Relaxed structures from a DFT study of interstitial Ag at the Te core of the 30° Shockley partial in CdTe (F-43m)

They can include metastable forms and reference structures, such as a clean host or a free molecule. Learned potentials proposed many of the starting structures, and made any amorphous part.

Carriers that the clean core traps (288 Cd and 288 Te atoms, charge +2), relaxed in r2SCAN:
576
Lattice="24.8616 -22.7179 1.0841 23.4425 22.7179 -1.3517 0 0 18.5481" pbc="T T T"
Cd 17.094 11.753 -0.565
Cd 33.183 11.903 -0.625
Te 17.125 14.612 -0.556
Te 27.89 7.095 -0.457
Cd 22.448 7.96 -0.463
Cd 30.546 8.074 -0.521
Te 22.458 10.81 -0.493
Te 30.528 10.904 -0.531
Cd 25.132 11.782 -0.483
Cd 19.816 15.549 -0.468
Cd 27.834 15.602 -0.479
Cd 27.966 4.264 -0.37
Te 25.162 14.625 -0.449
Te 19.878 18.4 -0.38
Te 27.887 18.439 -0.392
Cd 22.569 19.367 -0.353
Cd 25.555 0.473 -0.169
Cd 33.495 0.523 -0.144
Cd 31.118 -3.343 0.086
Te 36.629 -4.208 0.19
Cd 36.608 -7.094 0.306
Te 17.835 -8.035 0.47
Te 15.127 -11.758 0.551
Cd 39.337 -3.384 0.608
Te 9.759 -7.987 0.791
Cd 12.43 -7.01 0.792
Cd 7.116 -3.294 0.896
Te 39.6 -0.505 0.923
Te 47.587 -0.505 0.869
Cd 44.941 0.466 0.932
Te 12.442 -4.184 0.955
Te 7.244 -0.454 0.994
Cd 4.587 0.502 1.088
Cd 12.061 0.636 1.168
Te 4.856 3.33 1.328
Cd 7.556 4.274 1.341
Cd 39.952 4.383 1.337
Te 13.021 3.242 1.446
Te 7.642 7.115 1.425
Te 39.926 7.188 1.43
Cd 10.347 8.005 1.535
Cd 37.24 0.763 1.568
Te 37.252 3.519 1.644
Cd 34.527 8.12 1.647
Cd 13.072 11.783 1.619
Cd 14.699 -2.542 1.742
Cd 15.827 4.048 1.742
Te 15.731 6.92 1.686
Te 34.517 10.934 1.677
Te 31.891 7.114 1.794
Cd 18.407 7.919 1.792
Te 18.427 10.778 1.755
Te 26.481 10.843 1.834
Cd 21.106 11.744 1.822
Cd 29.148 11.804 1.791
Te 21.143 14.595 1.849
Te 29.144 14.634 1.837
Te 21.237 3.266 1.89
Cd 23.912 4.22 1.938
Cd 31.935 4.292 1.867
Te 23.834 7.054 1.859
Cd 26.506 8.009 1.855
Cd 23.822 15.565 1.872
Cd 26.562 19.394 1.936
Te 29.309 3.292 1.955
Te 23.884 18.409 1.96
Te 18.864 -0.55 2.104
Cd 21.511 0.449 2.109
Te 26.886 -0.494 2.162
Te 34.874 -0.5 2.186
Cd 29.534 0.468 2.153
Cd 27.072 -3.327 2.345
Te 24.401 -4.262 2.353
Te 32.506 -4.263 2.419
Cd 19.065 -3.359 2.433
Te 21.71 -19.422 2.529
Cd 24.394 -18.449 2.454
Te 24.471 -15.613 2.543
Cd 27.154 -14.657 2.498
Te 27.182 -11.816 2.521
Cd 29.867 -10.882 2.524
Te 29.861 -8.035 2.477
Cd 24.481 -7.095 2.479
Cd 32.548 -7.123 2.529
Cd 35.196 -3.37 2.473
Cd 19.179 -14.634 2.649
Te 35.242 -11.855 2.599
Cd 21.839 -10.866 2.582
Te 37.95 -8.063 2.639
Te 21.803 -8.034 2.555
Te 19.161 -11.812 2.717
Cd 16.396 -7.209 2.788
Cd 40.646 -7.163 2.844
Te 16.481 -4.41 2.85
Cd 13.76 -10.901 2.899
Te 40.701 -4.296 2.925
Te 13.736 -8.082 3.028
Cd 43.413 -3.372 3.025
Cd 8.367 -7.125 3.118
Te 8.301 -4.302 3.249
Cd 10.949 -3.398 3.216
Te 43.596 -0.521 3.241
Cd 40.986 0.514 3.251
Te 3.267 -0.48 3.406
Te 11.002 -0.546 3.415
Cd 8.404 0.527 3.392
Cd 0.612 0.473 3.463
Te 41.18 3.32 3.64
Te 8.897 3.325 3.659
Cd 11.657 4.148 3.81
Te 11.688 7.009 3.846
Cd 38.588 8.102 3.772
Te 14.405 10.787 3.94
Cd 35.856 4.415 3.979
Te 35.898 7.212 3.954
Cd 14.391 7.914 3.998
Cd 33.162 11.849 4.01
Te 17.176 3.15 4.103
Te 19.785 7.008 4.121
Cd 30.527 8.046 4.116
Te 22.456 10.814 4.144
Te 30.504 10.873 4.103
Cd 17.087 11.739 4.067
Te 17.121 14.6 4.078
Te 14.831 -0.818 4.155
Te 33.286 3.32 4.193
Cd 19.845 4.159 4.204
Te 27.871 7.076 4.175
Cd 22.462 7.969 4.175
Cd 25.131 11.776 4.156
Te 25.147 14.616 4.19
Cd 19.811 15.542 4.167
Cd 27.818 15.586 4.166
Te 25.288 3.287 4.268
Cd 27.945 4.246 4.262
Te 19.875 18.394 4.258
Te 27.833 18.421 4.264
Cd 22.566 19.365 4.286
Te 22.86 -0.5 4.439
Cd 17.415 0.305 4.397
Te 30.883 -0.508 4.486
Cd 25.514 0.462 4.457
Cd 33.493 0.515 4.494
Cd 28.386 -18.438 4.737
Te 28.436 -4.265 4.674
Cd 23.068 -3.324 4.679
Cd 31.114 -3.346 4.721
Te 25.7 -19.41 4.769
Te 28.481 -15.599 4.815
Cd 31.174 -14.665 4.835
Te 31.213 -11.817 4.846
Cd 25.84 -10.877 4.84
Te 25.82 -8.039 4.8
Cd 28.499 -7.107 4.789
Te 20.415 -4.282 4.76
Te 36.629 -4.213 4.827
Cd 20.426 -18.443 4.86
Cd 23.151 -14.655 4.866
Te 23.159 -11.819 4.901
Cd 33.91 -10.908 4.919
Te 33.92 -8.043 4.857
Cd 20.461 -7.104 4.886
Cd 36.605 -7.099 4.941
Te 20.471 -15.614 4.962
Cd 17.815 -10.906 5.055
Te 17.806 -8.089 5.072
Te 15.125 -11.801 5.204
Cd 15.122 -3.44 5.215
Cd 39.337 -3.387 5.246
Te 9.713 -8.05 5.424
Cd 12.383 -7.106 5.358
Te 12.403 -4.303 5.456
Te 47.585 -0.507 5.511
Cd 7.049 -3.31 5.598
Te 39.604 -0.508 5.564
Cd 44.939 0.465 5.572
Te 7.154 -0.478 5.699
Cd 12.606 0.284 5.707
Cd 4.526 0.513 5.763
Te 4.857 3.336 5.966
Cd 7.573 4.262 6
Cd 39.953 4.371 5.98
Te 13.06 3.125 6.078
Te 7.651 7.106 6.066
Te 39.928 7.175 6.077
Cd 37.242 0.756 6.208
Cd 10.373 7.958 6.188
Cd 13.069 11.777 6.245
Te 37.251 3.512 6.285
Te 15.739 6.952 6.329
Cd 34.529 8.119 6.282
Te 34.526 10.932 6.314
Cd 15.763 4.077 6.389
Te 31.892 7.111 6.429
Cd 18.413 7.937 6.432
Te 18.429 10.794 6.392
Cd 29.159 11.817 6.427
Te 21.258 3.276 6.535
Cd 31.932 4.289 6.503
Te 23.848 7.062 6.495
Cd 26.517 8.017 6.493
Te 26.492 10.851 6.471
Cd 21.109 11.752 6.461
Te 21.142 14.601 6.488
Te 29.162 14.648 6.473
Cd 23.821 15.565 6.514
Te 29.305 3.292 6.587
Cd 23.927 4.226 6.58
Te 23.871 18.408 6.607
Cd 26.546 19.39 6.6
Te 18.828 -0.514 6.741
Cd 21.477 0.447 6.727
Te 26.874 -0.494 6.783
Te 34.875 -0.504 6.823
Cd 29.523 0.468 6.784
Te 24.413 -4.265 7.004
Cd 27.079 -3.324 6.986
Cd 24.386 -18.446 7.092
Cd 27.148 -14.657 7.137
Te 29.857 -8.035 7.113
Cd 24.474 -7.098 7.119
Te 32.504 -4.263 7.054
Cd 35.195 -3.374 7.108
Cd 19.041 -3.322 7.053
Te 21.704 -19.422 7.176
Te 24.464 -15.61 7.181
Te 35.249 -11.891 7.235
Te 27.176 -11.816 7.159
Cd 21.834 -10.871 7.229
Cd 29.861 -10.882 7.158
Te 21.801 -8.042 7.204
Cd 32.544 -7.122 7.161
Cd 19.179 -14.64 7.297
Te 37.95 -8.068 7.272
Te 19.159 -11.821 7.366
Cd 16.441 -7.164 7.387
Cd 13.763 -10.869 7.532
Cd 40.646 -7.166 7.477
Te 16.447 -4.359 7.472
Te 13.759 -8.055 7.63
Te 40.702 -4.298 7.562
Cd 43.414 -3.372 7.663
Cd 8.383 -7.091 7.75
Cd 11.073 -3.23 7.755
Te 8.421 -4.272 7.858
Te 43.598 -0.522 7.883
Cd 8.66 0.437 7.931
Cd 40.989 0.515 7.894
Te 11.268 -0.472 8.034
Te 3.239 -0.486 8.078
Cd 0.592 0.478 8.116
Te 8.928 3.285 8.291
Te 41.181 3.322 8.288
Cd 11.7 4.021 8.42
Cd 38.585 8.114 8.406
Te 11.714 6.932 8.485
Cd 35.856 4.419 8.615
Te 35.899 7.216 8.593
Cd 14.378 7.941 8.625
Te 14.404 10.809 8.575
Cd 33.173 11.869 8.637
Te 17.206 3.221 8.731
Te 30.516 10.886 8.74
Cd 17.088 11.752 8.703
Te 17.123 14.612 8.716
Te 33.286 3.324 8.829
Cd 19.863 4.206 8.833
Te 19.814 7.051 8.757
Te 27.884 7.087 8.813
Cd 22.491 7.998 8.81
Cd 30.539 8.059 8.751
Te 22.477 10.84 8.78
Cd 25.152 11.798 8.792
Te 25.17 14.637 8.827
Cd 19.814 15.551 8.807
Cd 27.842 15.609 8.798
Te 14.877 -0.595 8.864
Te 25.306 3.296 8.907
Cd 27.96 4.256 8.9
Te 19.877 18.402 8.899
Te 27.899 18.444 8.893
Cd 22.569 19.368 8.937
Te 22.864 -0.486 9.057
Te 30.885 -0.506 9.113
Cd 17.457 0.368 9.096
Cd 25.518 0.469 9.082
Cd 33.495 0.518 9.127
Te 28.44 -4.264 9.315
Cd 23.06 -3.308 9.311
Te 25.699 -19.407 9.404
Cd 28.387 -18.439 9.372
Te 28.482 -15.598 9.45
Te 25.819 -8.038 9.44
Cd 28.498 -7.107 9.426
Te 20.403 -4.262 9.383
Cd 31.116 -3.344 9.359
Cd 20.424 -18.433 9.506
Cd 23.15 -14.656 9.509
Cd 31.172 -14.657 9.461
Te 23.158 -11.82 9.546
Te 31.215 -11.81 9.476
Cd 25.84 -10.877 9.481
Cd 33.912 -10.899 9.534
Te 33.922 -8.037 9.486
Cd 20.451 -7.085 9.517
Te 36.628 -4.214 9.463
Te 20.466 -15.602 9.618
Cd 36.609 -7.1 9.575
Cd 17.81 -10.886 9.689
Te 17.795 -8.066 9.712
Cd 15.03 -3.232 9.716
Te 15.122 -11.788 9.839
Cd 12.406 -7.065 9.941
Cd 39.335 -3.386 9.881
Te 9.737 -8.031 10.05
Te 12.395 -4.263 10.061
Cd 7.13 -3.283 10.188
Te 39.595 -0.506 10.2
Te 47.586 -0.505 10.168
Cd 44.939 0.465 10.217
Te 7.253 -0.449 10.268
Cd 4.608 0.503 10.376
Te 4.871 3.334 10.595
Cd 7.58 4.271 10.585
Cd 39.952 4.393 10.62
Te 7.654 7.115 10.688
Te 39.924 7.2 10.721
Cd 37.239 0.769 10.848
Te 13.118 3.206 10.801
Cd 10.369 7.99 10.754
Te 37.252 3.526 10.924
Cd 34.535 8.136 10.92
Te 34.53 10.952 10.949
Cd 13.075 11.786 10.886
Cd 15.787 4.191 10.985
Te 15.767 7.045 10.962
Te 18.449 10.838 11.03
Cd 13.528 0.347 11.089
Cd 31.941 4.302 11.141
Te 23.868 7.084 11.134
Te 31.9 7.125 11.068
Cd 18.45 7.986 11.064
Cd 26.536 8.036 11.131
Te 26.509 10.871 11.108
Cd 21.132 11.781 11.096
Cd 29.176 11.837 11.063
Te 21.162 14.628 11.125
Te 29.187 14.669 11.108
Te 21.285 3.306 11.164
Te 29.314 3.301 11.227
Cd 23.953 4.249 11.218
Cd 23.844 15.585 11.15
Te 23.913 18.427 11.242
Cd 26.598 19.403 11.226
Te 18.91 -0.486 11.393
Te 26.893 -0.488 11.404
Cd 21.55 0.485 11.371
Cd 29.54 0.476 11.415
Te 34.874 -0.497 11.46
Te 24.407 -4.257 11.635
Cd 27.076 -3.319 11.622
Cd 24.394 -18.449 11.732
Te 29.864 -8.033 11.748
Te 32.507 -4.259 11.692
Cd 35.198 -3.367 11.745
Cd 19.054 -3.297 11.681
Te 21.712 -19.423 11.811
Te 24.474 -15.613 11.817
Cd 27.157 -14.658 11.774
Te 27.185 -11.817 11.795
Cd 29.869 -10.88 11.793
Te 21.793 -8.028 11.839
Cd 24.472 -7.091 11.754
Cd 32.55 -7.119 11.795
Cd 19.17 -14.601 11.944
Te 35.25 -11.865 11.855
Cd 21.832 -10.86 11.866
Te 37.952 -8.059 11.911
Te 19.144 -11.774 12.021
Cd 16.399 -7.084 11.979
Te 16.416 -4.274 11.958
Cd 40.648 -7.161 12.117
Cd 13.767 -10.853 12.163
Te 13.75 -8.03 12.244
Te 40.699 -4.293 12.2
Cd 43.41 -3.37 12.302
Cd 8.408 -7.072 12.373
Cd 11.12 -3.258 12.407
Te 8.454 -4.247 12.489
Te 43.588 -0.52 12.521
Cd 40.981 0.519 12.526
Te 11.195 -0.436 12.575
Cd 8.566 0.558 12.563
Te 3.302 -0.473 12.704
Cd 0.642 0.474 12.751
Te 41.182 3.325 12.918
Te 8.935 3.363 12.916
Cd 11.684 4.229 13.016
Te 11.699 7.078 13.107
Cd 38.592 8.158 13.051
Te 35.909 7.241 13.232
Te 14.415 10.83 13.222
Te 17.238 3.326 13.344
Cd 35.862 4.441 13.254
Cd 14.405 7.963 13.278
Cd 17.1 11.764 13.347
Cd 33.183 11.895 13.272
Te 19.831 7.089 13.396
Cd 22.511 8.024 13.446
Cd 30.549 8.077 13.389
Te 22.491 10.864 13.418
Te 30.529 10.906 13.379
Cd 25.167 11.815 13.429
Te 17.13 14.622 13.356
Cd 19.821 15.556 13.444
Cd 27.864 15.623 13.435
Te 33.294 3.336 13.468
Cd 19.921 4.251 13.466
Cd 27.97 4.272 13.539
Te 27.894 7.103 13.454
Te 25.19 14.654 13.465
Te 19.883 18.406 13.532
Te 27.935 18.459 13.534
Te 14.956 -0.446 13.601
Te 25.317 3.31 13.551
Cd 22.575 19.371 13.559
Te 22.932 -0.476 13.685
Cd 17.577 0.527 13.676
Cd 25.58 0.484 13.717
Te 30.884 -0.498 13.755
Cd 33.495 0.528 13.765
Cd 23.064 -3.3 13.947
Te 25.714 -19.408 14.04
Cd 28.403 -18.443 14.002
Te 20.396 -4.252 14.012
Te 28.441 -4.258 13.95
Cd 31.119 -3.336 13.995
Cd 20.426 -18.434 14.136
Te 28.492 -15.602 14.086
Cd 23.158 -14.656 14.14
Cd 31.183 -14.662 14.093
Te 31.219 -11.813 14.113
Cd 25.849 -10.875 14.114
Te 25.829 -8.036 14.067
Te 33.923 -8.034 14.122
Cd 28.507 -7.101 14.059
Te 36.628 -4.209 14.101
Te 20.474 -15.603 14.239
Te 23.168 -11.821 14.172
Cd 33.914 -10.898 14.166
Cd 20.489 -7.071 14.17
Cd 36.609 -7.095 14.214
Cd 15.076 -3.193 14.2
Cd 17.797 -10.79 14.33
Te 17.762 -7.93 14.35
Te 15.121 -11.734 14.49
Cd 12.409 -7.021 14.535
Cd 39.335 -3.383 14.519
Te 9.751 -7.999 14.69
Te 12.46 -4.212 14.717
Cd 7.172 -3.279 14.825
Te 39.594 -0.503 14.836
Te 47.59 -0.502 14.784
Cd 44.943 0.467 14.844
Te 7.316 -0.438 14.931
Cd 12.625 0.502 14.904
Cd 4.647 0.497 15.026
Te 4.875 3.332 15.236
Cd 7.575 4.275 15.232
Cd 39.954 4.39 15.25
Te 7.651 7.118 15.336
Te 39.929 7.198 15.345
Te 13.016 3.291 15.375
Cd 10.351 8.023 15.418
Cd 37.237 0.771 15.481
Cd 13.076 11.795 15.529
Te 37.254 3.527 15.557
Cd 15.762 4.098 15.628
Te 15.748 6.974 15.61
Cd 34.541 8.15 15.56
Te 34.528 10.97 15.59
Te 31.906 7.133 15.706
Cd 18.425 7.95 15.709
Te 18.439 10.807 15.671
Te 26.515 10.882 15.749
Cd 21.119 11.762 15.736
Cd 29.183 11.849 15.704
Te 21.297 3.337 15.812
Cd 31.943 4.309 15.779
Te 23.87 7.103 15.776
Cd 26.542 8.049 15.772
Te 21.154 14.611 15.762
Te 29.202 14.683 15.75
Cd 23.834 15.574 15.783
Cd 26.574 19.394 15.845
Te 19.047 -0.411 15.929
Te 29.318 3.304 15.866
Cd 23.97 4.275 15.862
Te 23.896 18.417 15.871
Cd 21.692 0.539 16.005
Te 26.892 -0.483 16.065
Te 34.873 -0.496 16.096
Cd 29.54 0.479 16.063
Te 24.409 -4.256 16.268
Te 32.507 -4.259 16.328
Cd 27.08 -3.315 16.258
Cd 19.093 -3.2 16.284
Te 21.715 -19.421 16.443
Cd 24.399 -18.449 16.363
Cd 27.16 -14.658 16.406
Te 27.187 -11.816 16.43
Cd 29.872 -10.879 16.428
Te 29.864 -8.032 16.384
Cd 24.497 -7.089 16.385
Cd 32.55 -7.119 16.432
Cd 35.197 -3.366 16.383
Te 24.476 -15.613 16.451
Te 35.245 -11.839 16.503
Cd 21.845 -10.879 16.497
Te 21.822 -8.044 16.464
Cd 19.175 -14.606 16.558
Te 19.151 -11.778 16.615
Te 37.953 -8.052 16.551
Cd 16.382 -7.431 16.739
Te 16.335 -3.841 16.704
Cd 13.75 -10.807 16.816
Cd 40.65 -7.156 16.755
Te 40.702 -4.29 16.836
Te 13.672 -7.957 16.917
Cd 43.415 -3.368 16.935
Cd 8.422 -7.05 17.023
Te 8.506 -4.22 17.14
Cd 11.21 -3.313 17.126
Te 11.334 -0.457 17.245
Te 43.594 -0.518 17.151
Cd 40.985 0.518 17.16
Te 3.275 -0.48 17.313
Cd 8.64 0.508 17.257
Cd 0.62 0.479 17.374
Te 8.915 3.332 17.569
Te 41.183 3.325 17.55
Te 15.286 -1.472 17.749
Cd 11.633 4.234 17.666
Cd 38.59 8.136 17.674
Te 11.687 7.075 17.755
Cd 35.86 4.431 17.889
Te 35.905 7.23 17.865
Cd 14.4 7.947 17.909
Te 14.41 10.812 17.859
Te 17.127 3.054 17.978
Te 19.773 6.976 18.032
Te 33.291 3.33 18.103
Cd 19.797 4.115 18.102
Cd 17.58 0.22 18.237
Te 25.312 3.299 18.19
Te 22.901 -0.484 18.367
Te 30.886 -0.503 18.396
Cd 28.397 -18.44 18.64
Te 28.44 -4.263 18.586
Te 20.377 -4.246 18.621
Cd 23.051 -3.317 18.576
Te 25.708 -19.407 18.677
Te 28.485 -15.6 18.724
Cd 31.173 -14.654 18.736
Cd 25.849 -10.876 18.749
Te 25.827 -8.037 18.71
Cd 28.506 -7.106 18.699
Cd 20.427 -18.434 18.767
Cd 23.158 -14.66 18.776
Te 23.169 -11.824 18.812
Te 31.214 -11.808 18.754
Cd 33.908 -10.891 18.82
Te 33.92 -8.03 18.765
Cd 20.516 -7.061 18.774
Te 20.472 -15.603 18.863
Cd 17.826 -10.879 18.96
